Computed values

[DFT-PBEsol] AgRhSe₂ in R3m: softest optical mode frequency at q = 0 (negative if unstable) = 43.29 cm⁻¹
[DFT-r2SCAN] Cd₃SSe₂ in Immm: ρ_calc = 6.612 g/cm³, average nearest-neighbour interatomic distance = 2.773 angstrom, unit-cell edge length a = 3.963 angstrom, b = 5.614 angstrom, unit-cell parameter c = 11.90 angstrom, Cd-site bond length averaged over the 6 nearest neighbours = 2.806 angstrom
[DFT-r2SCAN] Hg₅S₂SeTe₂ in R3m: formation energy per atom = -0.19 eV atom⁻¹
[DFT-HSE06] Cd₃Zn₂Se₄Te in Cm: minimum first-shell coordination distance d_min of Se = 2.480 angstrom, d_max from Se to its first coordination shell = 2.672 angstrom
[DFT (LDA)] RbMg₄P₂As in P4/mmm: softest optical mode frequency at q = 0 (negative if unstable) = 38.75 cm⁻¹
[DFT-PBEsol] TiWInC in P63mc: bulk resistivity at room temperature = 23.0 uOhm cm
[PET-OMat-S (machine-learned potential)] chalcopyrite ZnSnN2 in I-42d: softest optical mode frequency at q = 0 (negative if unstable) = 136.5 cm⁻¹
[PET-MAD-S 1.6 (machine-learned potential)] TiZrSn2P2 in P4mm: formation energy per atom = -0.47 eV atom⁻¹
[DFT (LDA)] B₂PSb in R3m: average volume per atom = 14.5 Å³/atom
[HSE06+D3(BJ)] NSe in C2/c, at 1 GPa: computed bandgap = 2.82 eV
[DFT-r2SCAN] In₄Ga₂As₃Sb₃ in P3m1, -1% uniaxial strain along [1-100]: computed bandgap = 0.00 eV
[TM] ScInGaN₃ in P3m1, +0.75% uniaxial strain along [0001]: average volume per atom = 11.3 Å³/atom